Calculated properties

Compound; Space group; System; Method; Result
Gd4CoCl5; C2/m; -; r2SCAN+rVV10; "electron DOS mass mde 4.7 m_0; CB effective density of states at 300 K 2.5e+20 cm^-3; E(next same-spin CB) − E(lowest CB) 0.21 eV; valence-band hole effective mass 2.2 m_0; density-of-states mass md* for holes 3.4 m_0; effective DOS Nv (T = 300 K) 1.6e+20 cm^-3"
potassium hexafluorostannate; P42/mnm; -; r2SCAN; "average net Bader charge per K atom 0.92 e; average net Bader charge per Sn atom 2.84 e; average net Bader charge per F atom -0.78 e"
NbMnRuSn; F-43m; -; r2SCAN; "n(Nb 4d) per atom summed over filled states 4.3; EF-referenced center of mass of the occupied Nb 4d partial DOS -2.93 eV; n(Mn 3d) per atom summed over filled states 5.8; EF-referenced center of mass of the occupied Mn 3d partial DOS -2.75 eV; n(Ru 4d) per atom summed over filled states 7.5; EF-referenced center of mass of the occupied Ru 4d partial DOS -2.96 eV"
Li3MnRuO6; C2; -; r2SCAN+U; E_form -1.88 eV atom⁻¹
La5Au2Ga; I4/mcm; -; r2SCAN; V/N 29.7 Å3/atom
Ag2MnSnS4; Pmn21; -; r2SCAN; "elastic modulus c11 76.7 GPa; elastic modulus c12 43.6 GPa; elastic modulus c13 39.7 GPa; elastic modulus c22 75.5 GPa; elastic modulus c23 47.0 GPa; elastic modulus c33 94.2 GPa"
Ca3Mn2W2O12; P1; -; r2SCAN+U shifted to the HSE06 gap; "refractive index at 589 nm for light polarized at 40° to a 2.18; n(589 nm) at 35° from c 2.32; refractive index at 589 nm for light polarized at 54° to a 2.34"
Gd2Fe3Si5; P4/mnc; -; r2SCAN; "Fermi-level DOS projected onto Gd 5d orbitals (per eV per Gd atom) 0.19; Fermi-level DOS projected onto Gd 4f orbitals (per eV per Gd atom) 0.021; Fermi-level DOS projected onto Fe 3d orbitals (per eV per Fe atom) 0.45; Fermi-level DOS projected onto Si 3p orbitals (per eV per Si atom) 0.088"
Y2IrCu; P4/mmm; 193Ir Mössbauer effect; r2SCAN; chemical isomer shift of Ir relative to iridium metal 1.84 mm/s
LaNb2Ir2; I4/mmm; -; r2SCAN; "n(La 5d) per atom summed over filled states 2.2; EF-referenced center of mass of the occupied La 5d partial DOS -2.38 eV; n(La 4f) per atom summed over filled states 0.2; EF-referenced center of mass of the occupied La 4f partial DOS -2.08 eV; n(Nb 4d) per atom summed over filled states 4.2; EF-referenced center of mass of the occupied Nb 4d partial DOS -2.93 eV"
C5H15NO7P2; P-1; -; r2SCAN+rVV10; calculated direct band gap 6.69 eV
TiPd5Cu4; P4/mmm; -; r2SCAN; "absorptive part of the interband relative permittivity at 3 eV 13; absorptive part of the interband relative permittivity at 5 eV 6.9"